Simulation summary

According to HSE, the (010) surface of OsBr4 (space group Pbca) (ending in Br over Br and Os, from the bulk band edges) has an electron affinity χ of 5.72 eV. At the r2SCAN with HSE06 band edges level, defect chalcopyrite ZnGa2Se4 (space group I-4) shows a p-type doping limit above the VBM of 0.69 eV and an n-type Fermi-level limit below the conduction band edge of 0.47 eV. According to HSE, the point defect Sm_{K} in cubic K3Sb (remark: further charges may be stable; 4f levels left out) has a (+2/+1) level relative to the valence band maximum of 1.42 eV, a (+2/+1) level's depth below the conduction band minimum of 0.05 eV, a (+1/0) level relative to the valence band maximum of 1.46 eV and a (+1/0) level's depth below the conduction band minimum of 0.01 eV. According to HSE, the (001) surface of AsBaO6V (space group P21/c) (outermost layer O, subsurface BaV, from the bulk band edges) has an electron affinity χ of 4.02 eV. At the r²SCAN level, the (100) surface of LaMnOSb (space group P4/nmm) (outermost layer LaMnOSb, subsurface LaMnOSb) shows a surface energy σ of 0.94 J/m^2. At the r2SCAN with HSE06 band edges level, Si vacancy in InSiO3 (space group P-31m) (remark: further charges may be stable) shows a ZPL energy for hole capture by the -3 charge state of 2.25 eV, a lattice relaxation energy for hole capture by the -3 charge state of 0.48 eV, an avg. phonon energy (h⁺ capture at q = -3) of 54 meV, a lower bound on the Huang–Rhys factor S for hole capture in charge state -3 of 8.8, a classical barrier ΔE_b for non-radiative hole capture in the -3 charge state of 1.64 eV and an emission peak energy for radiative hole capture in charge state -3 of 1.77 eV. At the r²SCAN level, the (001) surface of CaGe2Pd2 (space group I4/mmm) (outermost layer a half-occupied layer of Ca, subsurface Ge) shows a directionally averaged tensile surface stress of 0.2 N/m. According to r2SCAN with HSE06 band edges, the point defect N_{S} in CuLa3S7Si (space group P63) (Wyckoff 6c, x = 0.12, y = 0.59, z = 0.28) has a (0/-1) level relative to the valence band maximum of 0.65 eV and a (0/-1) level's depth below the conduction band minimum of 2.02 eV. According to r²SCAN, a chemically disordered alloy of Sr0.75Ba0.25WO4 (space group I41/a) has an average volume per atom of 15.2 Å³ per atom. At the r2SCAN+rVV10 level, the (112) surface of CaSr4Te5 (space group I4/mmm) (outermost layer SrTe, subsurface SrTe and CaTe) shows a directionally averaged tensile surface stress of 0.4 N/m. At the r²SCAN level, the (010) surface of CaGe2O5 (space group P-1) (outermost layer O, subsurface CaGeO) shows an outward displacement of the outermost O atoms relative to the slab centre of 0.02 angstrom. According to r2SCAN+rVV10, the (0001) surface of LaPdSb (space group P63/mmc) (outermost layer a half-occupied layer of La, subsurface PdSb) has a surface energy σ of 1.37 J/m^2. At the r²SCAN level, the (101) surface of tetragonal Heusler CoRh2Sb (outermost layer Sb, subsurface Rh and, on the other side, outermost layer Rh, subsurface Co) shows a surface energy averaged over both terminations of 1.85 J/m^2 and a mean surface stress (f_xx + f_yy)/2 (tension positive) of 3.1 N/m. At the r²SCAN level, the Y_{Ca}-Y_{Ca} complex in alpha-CaF2 (remark: the host may rearrange around Y_Ca–Y_Ca(-2); the host may rearrange around Y_Ca(-1)) shows a binding energy of the complex (energy released on pairing) for (Y_{Ca}–Y_{Ca})′′ formed from Y_{Ca}′ + Y_{Ca}′ of 0.52 eV. According to HSE, the (010) surface of C12H8Ag2FeN8 (space group C2/c) (outermost layer a half-occupied layer of H, subsurface 2 C, 2 N, a half-occupied layer of H and 2 C, from the bulk band edges) has an ionization energy of 5.80 eV. According to r2SCAN+U, the (1-11) surface of rhodonite (CaMn4O15Si5) (outermost layer O, subsurface Mn (out of MnSiO2), O (out of MnO), Mn (out of MnO), SiO2 (out of MnSiO2), O and O) has a magnetization integrated within the sphere around each topmost Mn atom of 3.99 μB. According to r2SCAN with HSE06 band edges, the point defect S_{Zn} in SSe3Zn4 (space group R3m) (3a site (0, 0, 0), most favorable growth conditions for the defect) has a defect formation energy of the +2 charge state for E_F at the valence band edge of 2.15 eV, a defect formation energy of the +1 charge state for E_F at the valence band edge of 2.14 eV, a defect formation energy of the 0 charge state for E_F at the valence band edge of 2.52 eV, a defect formation energy of the -1 charge state for E_F at the valence band edge of 4.24 eV and a defect formation energy of the -2 charge state for E_F at the valence band edge of 5.39 eV. According to r²SCAN, the (110) surface of CoFeIn2La6 (space group I4mm) (outermost layer La2In2, subsurface La4FeCo and, on the other side, outermost layer La4FeCo, subsurface La2In2) has a surface energy averaged over both terminations of 0.74 J/m^2 and a mean surface stress (f_xx + f_yy)/2 (tension positive) of 0.7 N/m. At the r²SCAN level, the (111) surface of antiperovskite Mn3NPd (space group Pm-3m) (outermost layer a half-occupied layer of N, subsurface Mn3Pd) shows a directionally averaged tensile surface stress of 0.6 N/m. At the HSE level, the (11-20) surface of CaP (space group P-62m) (outermost layer 2 Ca, subsurface Ca and 6 P, from the bulk band edges) (remark: The ionisation energy lies outside the usual range, so it may be wrong) shows an electron affinity χ of 1.25 eV. According to r2SCAN+rVV10, the (01-13) surface of 1T-S2V (outermost layer S, subsurface V) has a surface energy σ of 0.36 J/m^2. According to PBE0, the Cl_{O}-Ge_{Ga} complex in monoclinic Ga2O3 has a binding energy of the complex (energy released on pairing) for (Cl_{O}–Ge_{Ga})•• formed from Cl_{O}• + Ge_{Ga}• of -0.84 eV. According to r²SCAN, the (100) surface of As2Sc3 (space group Pnma) (outermost layer Sc, subsurface As and Sc) has a surface energy σ of 1.10 J/m^2. According to r2SCAN with HSE06 band edges, O vacancy in X2-Y2SiO5 (space group C2/c) (site 8f at 0.09 0.5 0.14, in the growth that favours it most) (remark: further charges may be stable) has a defect formation energy of the +2 charge state for E_F at the valence band edge of -6.00 eV, a defect formation energy of the +1 charge state for E_F at the valence band edge of -2.00 eV, a defect formation energy of the 0 charge state for E_F at the valence band edge of 1.24 eV, a defect formation energy of the -1 charge state for E_F at the valence band edge of 7.29 eV and a defect formation energy of the -2 charge state for E_F at the valence band edge of 13.75 eV.